* W(110)-(2×1)-O (0.5 ML, threefold hollow sites), reaction MoCl5 → MoCl4* + Cl* at a full inhibitor layer of butanethiol (bound by BuSH → C4H9S* + ½ H2; 5.3 per nm²), 1.70 nm² of surface per supercell: r²SCAN+rVV10 (remark: an inhibitor lifts off the surface, over an unknown barrier; an unconfirmed saddle; includes a rearrangement of the surface; the inhibitors move aside, over an unknown barrier) d(Mo–Cl) of the reacting pair at the TS 2.69 angstrom, d(Cl–W) of the reacting pair at the TS 3.27 angstrom, d(Mo–O) of the reacting pair at the TS 4.14 angstrom
* bare TiN(100), reaction Mo(cht)(CO)3 → Mo(cht)(CO)2* + CO* (Mo(cht)(CO)3 = tricarbonyl(cycloheptatriene)molybdenum) at a full inhibitor layer of acetylacetone (enol) (bound by Hacac → C5H7O2* + ½ H2; 3.4 per nm²), 1.78 nm² cell, gas at 10 Pa: transition-state theory on r²SCAN+rVV10 (remark: not checked against measurements; from a constrained structure, not a true saddle; its electronic state is in doubt; the final products' energy is unknown; with estimated vibrations) log10 of the net turnover frequency in s⁻¹ at 150 °C, neglecting competing reactions -46.1, log10 of the net turnover frequency in s⁻¹ at 250 °C, neglecting competing reactions -37.9, log10 of the net turnover frequency in s⁻¹ at 350 °C, neglecting competing reactions -32.3
* amorphous HfO2 with 6.7 OH per nm², reaction [C4H10O3P]H* + HfI4 → [C4H10O3P]HfI3* + HI at a full inhibitor layer of butylphosphonic acid (bound by BuPO3H2 + OH* → PC4H10O3* + H2O; 3.3 per nm²), 1.19 nm² cell, gas at 10 Pa: transition-state theory on HSE06-D3(BJ)//r²SCAN+rVV10 (remark: not checked against measurements; one patch of a glass that a learned potential made; with estimated vibrations) log10 of the desorption rate constant of the gaseous product in s⁻¹ at 250 °C 9.2
* dimerized Si(100)-(2×1) slab bearing one OH per dimer along one side of the row and one H per dimer along the other, tricarbonyl(trimethylenemethane)ruthenium adsorbed, 1.18 nm² of surface per supercell: rev-vdW-DF2//r²SCAN+rVV10 (remark: not checked against measurements) molecular E_ads, negative for exothermic adsorption -0.51 eV
* a-Al2O3 with an OH site density of 7.2 sites/nm², reaction O-H* + Ru(dmpd)2 → O-Ru(dmpd)* + Hdmpd (Ru(dmpd)2 = bis(2,4-dimethylpentadienyl)ruthenium), 2.22 nm² supercell, gas pressure 10 Pa: transition-state theory on optB88-vdW//r²SCAN+rVV10 (remark: r2SCAN+rVV10 missed its lab check on sticking probabilities; a lower path may exist; one patch of a glass that a learned potential made; the saddle may be that of another motion; the slab has a lower form) Arrhenius Ea of the reaction from the adsorbed state at 250 °C 1.18 eV, log k (base 10, k in s⁻¹) for the surface reaction from the adsorbed state at 250 °C 0.6, log10 of the reverse rate constant in s⁻¹ at 250 °C 8.2, log10 of the reaction probability at 250 °C -5.8
* amorphous SiO2 with 4.1 OH per nm², carrying the product of O-H* + Ru(EtCp)(NC4H4) → O-Ru(EtCp)* + pyrrole, reaction Ru(EtCp)* + H2 → RuH* + EtCpH, 1.45 nm² cell: rev-vdW-DF2//r²SCAN+rVV10 (remark: not checked against measurements; from a constrained structure, not a true saddle; one patch of a glass that a learned potential made; the precursor's own reaction is doubtful; the reference surface relaxed to a lower form; the slab has a lower form) saddle-point energy relative to the isolated reactants 0.69 eV
* bare Cu(111) slab, (cyclopentadienyl)tris(dimethylamido)hafnium adsorbed on a full inhibitor layer of (dimethylamino)dimethyl(octyl)silane (bound by SiMe2(nOct)(NMe2) → SiC12H28N* + ½ H2; 1.3 per nm²), 1.48 nm² supercell, gas pressure 10 Pa: transition-state theory on rev-vdW-DF2//r²SCAN+rVV10 (remark: not checked against measurements; with estimated vibrations) log10 of the equilibrium fractional coverage by the intact molecule at 250 °C, ignoring reactions -9.6
* bare Ru(0001) slab, reaction Hf(NMe2)4 → C8H23HfN4* + H* (by C-H scission; Hf(NMe2)4 = tetrakis(dimethylamido)hafnium) at a full inhibitor layer of diethyl disulfide (bound by Et2S2 → 2 C2H5S*; 2.5 per nm²), less one molecule per cell,, 1.57 nm² of surface per supercell: optB88-vdW//r²SCAN+rVV10 (remark: not checked against measurements; no path to this product was searched) ΔE_rxn (separated reactants → adsorbed products) -1.34 eV
* bare Mo(110), MoCl5 adsorbed on a full inhibitor layer of (dimethylamino)dimethyl(octyl)silane (bound by SiMe2(nOct)(NMe2) → SiC12H28N* + ½ H2; 2.6 per nm²), 1.54 nm² cell, gas at 10 Pa: transition-state theory on optB88-vdW//r²SCAN+rVV10 (remark: not checked against measurements; each molecule is taken to wait as the bound ion; the adsorbed precursor is ionized, so this holds only at about one per cell; with estimated vibrations) log10 of the equilibrium fractional coverage by the intact molecule at 400 °C, ignoring reactions 0.0
* H/Si0.5Ge0.5(100)-(2×1) (two H per dimer, one on each atom), reaction Si3H8 → SiH(SiH3)2* + H* (opening one of the surface's Si-Ge bonds), 1.22 nm² of surface per supercell: rev-vdW-DF2//r²SCAN+rVV10 (remark: not checked against measurements; one random arrangement of the alloy) ΔE_rxn (separated reactants → adsorbed products) -0.43 eV
* disordered RuO2 layer on Ru(0001), with 3.8 OH per nm² (a model of ruthenium's native oxide), reaction Ta(NMe2)5 → C10H29N5Ta* + H* (by C-H scission; Ta(NMe2)5 = pentakis(dimethylamido)tantalum), 1.57 nm² cell, gas at 10 Pa: transition-state theory on rev-vdW-DF2//r²SCAN+rVV10 (remark: this method missed its lab check on sticking probabilities; its electronic state is in doubt; one patch of a glass that a learned potential made; other bonds change too; the product can fall back, so it assumes a further step that takes 1 s; with estimated vibrations) log10 of the net turnover frequency in s⁻¹ at 150 °C, neglecting competing reactions -10.3, log10 of the net turnover frequency in s⁻¹ at 250 °C, neglecting competing reactions -8.4, log10 of the net turnover frequency in s⁻¹ at 350 °C, neglecting competing reactions -9.1, log10 of the net turnover frequency in s⁻¹ at 450 °C, neglecting competing reactions -10.2